DFT results

DFT (r2SCAN) run on O solute at the Σ19(116)[1-10] symmetric tilt GB in bcc W, interstitial solute, areal density 1.62 nm⁻² finished: smallest distance between an oxygen atom and any tungsten atom = 2.02 Å, Bader charge on the oxygen solute = -1.27 e, Δδ_n (normal expansion, relative to clean GB) = 0.12 Å
DFT (r2SCAN) run on WN (Pm-3m, #221), V_W–O complex, O coordinated to 3 W, host N in off-lattice positions finished: closest O-W contact = 2.03 Å, d(O–V_N) with the vacancy at the nearest ideal N site = 0.07 Å, d(O–nearest vacant W site) = 2.1 Å